Simulation summary

r2SCAN+rVV10 predicts that a NiSi (001)/ScS (100) junction has a work of separation of 1.62 J/m², a shortest distance across of 2.37 Å and a contact potential of 1.73 eV. r2SCAN+rVV10 predicts that a ZnO (112̄0)/SnO (001) junction has a work of separation of 0.759 J/m², a shortest distance across of 2.74 Å and an interface dipole of 1.16 eV. r2SCAN+rVV10 with HSE06 band edges gives Fm-3m TiN(100) on F-43m ThNiSn(100) (remark: this method failed a lab check: a barrier's change between two metals on one substrate) an electron barrier of -0.0731 eV and a hole barrier of 0.305 eV. r2SCAN+rVV10 predicts that Fm-3m Au(111) on R-3m RbSmSe2(10-14), fit 2 has a shortest distance across of 2.63 Å and an interface dipole of 1.75 eV. r2SCAN+rVV10 gives a TmTl (111)/AlTi₄N₃ (0001) junction a work of separation of 2.96 J/m², a shortest distance across of 2.90 Å and a contact potential of -0.599 eV. r2SCAN+rVV10 gives a Hf₅Ge₃ (101̄0)/Li (110) junction a work of separation of 1.90 J/m², a shortest distance across of 2.55 Å and a contact potential of 1.24 eV. r2SCAN+rVV10 with HSE06 band edges predicts that Ibam Ba2ZnAs2(010) on Pm-3m Ca3PN(100), fit 2 has a valence offset (film less substrate) of -0.352 eV and a conduction offset (film less substrate) of -0.854 eV. r2SCAN+rVV10 with HSE06 band edges gives P-3m1 SnSe2(0001) on P42/mmc PtS(101) a valence offset (film less substrate) of -0.239 eV and a conduction offset (film less substrate) of -0.537 eV. r2SCAN+rVV10 predicts that Pnma Cd2GeAs4(001) on Pm-3m LaAlO3(100) has a work of separation of 1.33 J/m², a shortest distance across of 2.13 Å and an interface dipole of 1.69 eV. r2SCAN+rVV10 gives Fm-3m Ni(100) on P4/ncc Sr3SiO5(100) (remark: this method failed a lab check: work of separation) a work of separation of 1.13 J/m². r2SCAN+rVV10 with HSE06 band edges gives the SiS₂ (110)/Ge (110) heterojunction, lattice match 3 a valence offset (film less substrate) of -2.60 eV and a conduction offset (film less substrate) of 0.609 eV. HSE06 with spin-orbit coupling where it matters, at 300 K gives rhombohedral ordered CdSe₀.₂S₀.₈ (R3m, rhombohedral) a density-of-states mass of the holes in HSE06 of 0.90 mₑ. r2SCAN with HSE06 band edges gives Zn₃La on top of a-SiO₂ (remark: a learned potential made the glass; doubtful) a hole barrier of 5.98 eV. r²SCAN predicts that YZnGe (P63/mmc) has a bulk modulus of 85 GPa. r2SCAN+rVV10 predicts that an AlSb (110)/ScPtSb (110) junction, lattice match 2 has a work of separation of 1.48 J/m², a shortest distance across of 2.44 Å and an interface dipole of 0.223 eV. r2SCAN+rVV10 gives a Re (101̄0)/Pr₂O₂Te (103) junction (remark: this method failed a lab check: work of separation) a work of separation of 2.15 J/m². r2SCAN+rVV10 with HSE06 band edges gives F-43m AlSb(110) on I-42d MgGeAs2(100) a valence offset (film less substrate) of 0.218 eV and a conduction offset (film less substrate) of 0.259 eV. r2SCAN+rVV10 with HSE06 band edges predicts that Pt₃Sn (111)/BaO-terminated cubic perovskite-type BaZrO₃ (001) has an electron barrier of 2.43 eV. r2SCAN+rVV10 with HSE06 band edges gives the MoO₃ (100)/HfSe₂ (0001) heterojunction a valence offset (film less substrate) of -2.94 eV and a conduction offset (film less substrate) of -0.734 eV. r2SCAN+rVV10 predicts that a CoSi (110)/InP (110) junction has a shortest distance across of 2.21 Å and an interface dipole of 0.487 eV. HSE06+SOC gives the junction between In₀.₀₆₂₅Al₀.₁₂₅Ga₀.₈₁₂₅N and Ga₀.₆₂₅Al₀.₃₇₅N on a (101̄0) GaN substrate (remark: this method failed a lab check: barrier for holes) a hole barrier from the first layer into the second of 0.235 eV. r2SCAN+rVV10 gives Pd (111)/zircon-type ZrSiO₄ (100) (remark: this method failed a lab check: a work of adhesion's change between two substrates) a work of separation of 1.01 J/m², a work of adhesion (at most twice the metal's surface energy) of 1.01 J/m² and a contact angle of 118 degrees. HSE06+SOC predicts that Ge/Al0.625Ga0.375As on Ge(110) (remark: this method failed a lab check: barrier for electrons) has an electron barrier from the first layer into the second of 0.238 eV. r²SCAN gives tetragonal BaTa₂Nb₂O₆ (P4/mmm, tetragonal) a bulk modulus of 217 GPa.